Calculated properties

formula	case	theory	remark	C 1s BE (vs. E$_{vac}$ of the adsorbate-free surface, one-point calibration to experiment) [eV]
a-SiO$_{2}$ (4.1 OH/nm²)	C atom (in C11H24N3Zr; bonded to H, 2 C and Zr; one of 5 alike) of reacted ZrCp(NMe2)3 (turned into C11H24N3Zr (with H from the slab, on O)), coverage 0.69 per nm²	PBEsol ΔSCF on r²SCAN+rVV10 geometries	its lab check passed, but had no case like this; one small patch, and a learned potential made the glass; the surface is metastable, as it has a lower form; other products may be lower	289.78